Computed values

We ran AM05 on Sc2InGaO6 (P-3m1) and found that its theoretical band gap is 2.06 eV.
When gamma-iron orthosilicate (Fd3̄m, No. 227) (lattice parameters set to Pd₂SiO₄ values) is calculated with PBEsol, the theoretical band gap is 0.00 eV.